DFT results

Calculations on BiTlF6 (R-3) (+2.4% biaxial strain in the (10-10) plane, other dimensions held) with r²SCAN yield a static permittivity of 10.2.
With r²SCAN, we obtain for MgV₂S₆ (C2/m) (biaxially strained by +3% in the (001) plane, cell otherwise fixed) (remark: doubtful) a static permittivity of 20.7.